With PBEsol, we obtain for SbBiO₄ (Cmcm, no. 63) (on the lattice of ReBiO4) a computed E_g (direct) of 2.074 eV. With LDA, we obtain for WMoTe4 (P-3m1) (-0.8% biaxial strain in the (0001) plane) a computed E_g (direct) of 0.970 eV. With mBJ, we obtain for HgZnSe₂ (P3m1, no. 156) a computed E_g (direct) of 0.916 eV. With HSE06@PBE, we obtain for beta-GeBr₄ (+4.5% biaxial strain in the (001) plane, other dimensions held) a computed E_g (direct) of 4.277 eV.